Calculated properties

| Crystal | Case | Functional | Remark | Result |
|---|---|---|---|---|
| 5-layer stack of WSe2 in AbA BcB CaC AcA CbC stacking | sites lettered from the bottom, anions in capitals | rev-vdW-DF2 with spin-orbit coupling | not checked against measurements | mean electrostatic potential at the atomic positions in layer 2 referenced to that in layer 1 (bottom layer counted first) -42.3 mV; mean electrostatic potential at the atomic positions in layer 3 referenced to that in layer 2 (bottom layer counted first) -52.2 mV; mean electrostatic potential at the atomic positions in layer 4 referenced to that in layer 3 (bottom layer counted first) -2.0 mV; mean electrostatic potential at the atomic positions in layer 5 referenced to that in layer 4 (bottom layer counted first) -60.1 mV |
| 4-layer stack of BN in Ab Ca Ac Cb stacking | sites lettered from the bottom, anions in capitals | r²SCAN+rVV10 | not checked against measurements | mean electrostatic potential at the atomic positions in layer 2 referenced to that in layer 1 (bottom layer counted first) -91.3 mV; interlayer charge transfer (electrons moving from layer 1 up to layer 2) 2.96 ×10¹² cm⁻²; mean electrostatic potential at the atomic positions in layer 3 referenced to that in layer 2 (bottom layer counted first) 0.0 mV; interlayer charge transfer (electrons moving from layer 2 up to layer 3) 0.00 ×10¹² cm⁻²; mean electrostatic potential at the atomic positions in layer 4 referenced to that in layer 3 (bottom layer counted first) 91.3 mV; interlayer charge transfer (electrons moving from layer 3 up to layer 4) -2.96 ×10¹² cm⁻² |
| 5-layer stack of MoS2 in AbA CaC BcB CbC BaB stacking | sites lettered from the bottom, anions in capitals | LDA | not checked against measurements | mean electrostatic potential at the atomic positions in layer 2 referenced to that in layer 1 (bottom layer counted first) 96.1 mV; mean electrostatic potential at the atomic positions in layer 3 referenced to that in layer 2 (bottom layer counted first) 80.6 mV; mean electrostatic potential at the atomic positions in layer 4 referenced to that in layer 3 (bottom layer counted first) 0.0 mV; mean electrostatic potential at the atomic positions in layer 5 referenced to that in layer 4 (bottom layer counted first) -93.8 mV |
| 5-layer stack of WS2 in AbA CaC BcB CaC AcA stacking | sites lettered from the bottom, anions in capitals | HSE06 on r²SCAN+rVV10 geometries | not checked against measurements | mean electrostatic potential at the atomic positions in layer 2 referenced to that in layer 1 (bottom layer counted first) 54.7 mV; mean electrostatic potential at the atomic positions in layer 3 referenced to that in layer 2 (bottom layer counted first) 49.5 mV; mean electrostatic potential at the atomic positions in layer 4 referenced to that in layer 3 (bottom layer counted first) -49.6 mV; mean electrostatic potential at the atomic positions in layer 5 referenced to that in layer 4 (bottom layer counted first) -6.7 mV |